Calculated properties

Compound; System; Theory; Remark; Result
AlSiBOxNy glass (Al:Si:B = 65:19:16, O:N = 62:38); -; r2SCAN+rVV10; a learned potential made the glass; "harmonic vibrational heat capacity per unit mass at 100 K 0.211 J/g·K; harmonic vibrational heat capacity per unit mass at 150 K 0.379 J/g·K; harmonic vibrational heat capacity per unit mass at 200 K 0.533 J/g·K; harmonic vibrational heat capacity per unit mass at 250 K 0.664 J/g·K; harmonic vibrational heat capacity per unit mass at 300 K 0.772 J/g·K; harmonic vibrational heat capacity per unit mass at 400 K 0.929 J/g·K"
amorphous HfO2; Cr on Hf's site, mean over sites; hybrid DFT (HSE06); "this method missed its lab check; a learned potential made the glass; only 1 of 6 sites gave a value"; "vertical trap level above the valence band edge for q = +1 → +2 -0.25 eV; E_CBM − ε_vert(+1→+2) 5.80 eV"